First-principles data

According to r²SCAN, zinc blende aluminum monophosphide (-2.4% (111) biaxial strain, out-of-plane dimension fixed) has a strain energy of 17.63 meV/atom and an average in-plane normal stress (+ tensile, − compressive) of -6.004 GPa.
At the PET-OMat-S (machine-learned potential) level, CaO2 (calcium dioxide) [No. 15] (under biaxial strain of -3% in the (001) plane) shows a strain energy of 14.17 meV/atom and an average in-plane normal stress (+ tensile, − compressive) of -6.137 GPa.
According to PBEsol, CdGaSbSe [R3m] (-1% biaxial strain in the (0001) plane) has a strain energy of 2.504 meV/atom and an average in-plane normal stress (+ tensile, − compressive) of -1.070 GPa.
At the vdW-DF-cx level, the magnesium mercury tin phosphide MgHgSn2P4 [No. 82] (ε_[001] = +1.6%, uniaxial) shows a strain energy of 0.951 meV/atom and a stress along the uniaxial loading direction (positive for tension) of 0.775 GPa.
According to PBEsol, SnSi3 [P-3m1] (+4.5% uniaxial strain along [0001], other dimensions held) has a strain energy of 22.65 meV/atom and a stress along the uniaxial loading direction (positive for tension) of 6.650 GPa.
According to rev-vdW-DF2, RbTlCuAuI4 [No. 5] (ε_[100] = -1%, uniaxial) has a strain energy of 0.300 meV/atom and a stress along the uniaxial loading direction (positive for tension) of -0.256 GPa.
According to PBEsol, the hafnium telluride HfTe [No. 109] (under +6.75% shear between [110] and [001]) has a strain energy of 17.21 meV/atom and a shearing stress (τ) of 3.679 GPa.
At the PBEsol level, intermetallic VNi6Bi [No. 123] (under biaxial strain of -2% in the (001) plane) shows a strain energy of 7.919 meV/atom and an average in-plane normal stress (+ tensile, − compressive) of -5.616 GPa.